Calculated properties

- hexagonal Ti2Al [P6_3/mmc], neutral Ti_Al, 36-atom supercell: DFT-r2SCAN mean outward shift of the defect site's first shell of neighbours 0.018 Å, largest shift of a host atom 0.042 Å
- SrMg5P4 [P-3m1], neutral P vacancy (4-fold site), 40-atom cell: DFT-r2SCAN mean outward shift of the defect site's first shell of neighbours -0.039 Å, largest shift of a host atom 0.115 Å
- trigonal Cd7HgS6Te2 [P3m1], neutral Va_Te (site 2 of 2), 48-atom supercell: DFT-r2SCAN mean outward shift of the defect site's first shell of neighbours -0.409 Å, largest shift of a host atom 0.724 Å
- LiSnS2 [R-3m], neutral Li vacancy, 28-atom cell: DFT-r2SCAN mean outward shift of the defect site's first shell of neighbours 0.081 Å, largest shift of a host atom 0.102 Å
- trigonal CsLaPbF6 [P3], neutral Va_F (4-fold site), 27-atom supercell: DFT-HSE06 mean outward shift of the defect site's first shell of neighbours 0.066 Å, largest shift of a host atom 0.391 Å
- tetragonal Ru4IrNiAl4 [P4mm], neutral Va_Ru (site 1 of 4), 40-atom supercell: DFT-r2SCAN mean outward shift of the defect site's first shell of neighbours -0.019 Å, largest shift of a host atom 0.232 Å
- tetragonal Ca2Pt3NiGe4 [P-4m2], neutral Va_Pt (4-fold site), 30-atom supercell: DFT-r2SCAN mean outward shift of the defect site's first shell of neighbours -0.184 Å, largest shift of a host atom 0.215 Å
- cubic Tl2TcCl6 [Fm-3m], neutral Tl_Tc, 36-atom supercell: DFT-r2SCAN mean outward shift of the defect site's first shell of neighbours 0.233 Å, largest shift of a host atom 0.233 Å
- SnSi3 [Pmmn], neutral Si-on-Sn antisite, 32-atom cell: DFT-r2SCAN mean outward shift of the defect site's first shell of neighbours -0.170 Å, largest shift of a host atom 0.170 Å
- monoclinic CaMgPO4F [C2/c], neutral Va_Ca, 32-atom supercell: DFT-r2SCAN mean outward shift of the defect site's first shell of neighbours 0.114 Å, largest shift of a host atom 0.266 Å
- triclinic Ti3Te5 [P-1], neutral Va_Ti (site 4 of 4), 32-atom supercell: DFT-r2SCAN mean outward shift of the defect site's first shell of neighbours -0.018 Å, largest shift of a host atom 0.102 Å
- orthorhombic Y2FeIrGa4 [Amm2], neutral Ir_Y (next to 2 Fe, 10 Ga, 3 Ir and 2 Y), 32-atom supercell: DFT-r2SCAN (remark: not the ground state) mean outward shift of the defect site's first shell of neighbours -0.075 Å, largest shift of a host atom 0.373 Å
- cubic potassium hexahydridosilicate (K2SiH6) [Fm-3m], neutral Va_Si, 36-atom supercell: DFT-HSE06 (remark: doubtful: the result may have an error that comes from the set-up or the analysis) mean outward shift of the defect site's first shell of neighbours -0.752 Å
- monoclinic In5Ga3As8 [Pm], neutral Ga_In (site 2 of 5), 32-atom supercell: DFT-r2SCAN mean outward shift of the defect site's first shell of neighbours -0.125 Å, largest shift of a host atom 0.152 Å
- trigonal Bi2SbSe3 [P-3m1], neutral Va_Sb, 36-atom supercell: r2SCAN+D3(BJ) mean outward shift of the defect site's first shell of neighbours -0.312 Å, largest shift of a host atom 0.321 Å
- tetragonal NbPt6Ga [P4/mmm], neutral Va_Pt (next to 4 Ga and 8 Pt), 32-atom supercell: DFT-r2SCAN mean outward shift of the defect site's first shell of neighbours -0.057 Å, largest shift of a host atom 0.115 Å
- cubic Sr2TiCrO6 [Fm-3m], neutral Va_Ti, 40-atom supercell: DFT-PBEsol mean outward shift of the defect site's first shell of neighbours 0.199 Å, largest shift of a host atom 0.279 Å
- tetragonal InGa6As7 [I-4m2], neutral In_Ga (site 3 of 3), 28-atom supercell: DFT-r2SCAN mean outward shift of the defect site's first shell of neighbours 0.129 Å, largest shift of a host atom 0.131 Å
- trigonal Ta3NbW8 [P3m1], neutral Nb_Ta (next to 8 W), 36-atom supercell: DFT-r2SCAN mean outward shift of the defect site's first shell of neighbours -0.003 Å, largest shift of a host atom 0.006 Å
- orthorhombic TiPt2Ga [Pmmn], neutral Va_Ga, 32-atom supercell: DFT-r2SCAN mean outward shift of the defect site's first shell of neighbours -0.059 Å, largest shift of a host atom 0.203 Å
- TaW5Mo2 [I4/mmm], neutral W-on-Mo antisite, 32-atom cell: DFT-r2SCAN mean outward shift of the defect site's first shell of neighbours 0.002 Å, largest shift of a host atom 0.002 Å
- tetragonal Ba2IrO4 [P4/mmm], neutral Va_O, 28-atom supercell: DFT-r2SCAN (remark: not the ground state) mean outward shift of the defect site's first shell of neighbours 0.377 Å, largest shift of a host atom 0.417 Å
- AgHg2I5 [P1], neutral Hg-on-I antisite (site 4 of 5), 32-atom cell: DFT-PBEsol mean outward shift of the defect site's first shell of neighbours 0.167 Å, largest shift of a host atom 0.839 Å
- orthorhombic Ta5GaB2 [Fmmm], neutral Ga_Ta (14-fold site), 32-atom supercell: DFT-r2SCAN mean outward shift of the defect site's first shell of neighbours 0.026 Å, largest shift of a host atom 0.105 Å
- ScAlGe [P4/nmm], neutral Al-on-Ge antisite, 24-atom cell: DFT-r2SCAN mean outward shift of the defect site's first shell of neighbours 0.019 Å, largest shift of a host atom 0.061 Å
- hexagonal Ta6CrAlC4 [P-6m2], neutral Va_Ta (site 1 of 3), 48-atom supercell: DFT-r2SCAN mean outward shift of the defect site's first shell of neighbours 0.001 Å, largest shift of a host atom 0.104 Å
- V2Ru3In [P4/mmm], neutral V-on-In antisite, 24-atom cell: DFT-PBEsol mean outward shift of the defect site's first shell of neighbours -0.044 Å, largest shift of a host atom 0.082 Å
- orthorhombic Gd3BiO7 [Cmcm], neutral Va_O (site 1 of 4), 44-atom supercell: DFT-PBEsol mean outward shift of the defect site's first shell of neighbours 0.196 Å, largest shift of a host atom 0.609 Å
- monoclinic Zr2N2O [C2/m], neutral Va_Zr (6-fold site), 30-atom supercell: DFT-r2SCAN mean outward shift of the defect site's first shell of neighbours 0.131 Å, largest shift of a host atom 0.310 Å
- tetragonal Fe4IrCoSi2 [P-4m2], neutral Va_Ir, 32-atom supercell: DFT-r2SCAN (remark: doubtful: the result may have an error that comes from the set-up or the analysis) mean outward shift of the defect site's first shell of neighbours -0.081 Å
- rhombohedral V2HfTa2C5 [R3m], neutral Va_Hf, 40-atom supercell: DFT-r2SCAN mean outward shift of the defect site's first shell of neighbours 0.038 Å, largest shift of a host atom 0.184 Å
- monoclinic MgCd4ZnS6 [Pm], neutral Va_Cd (site 2 of 4), 24-atom supercell: DFT-r2SCAN mean outward shift of the defect site's first shell of neighbours -0.023 Å, largest shift of a host atom 0.079 Å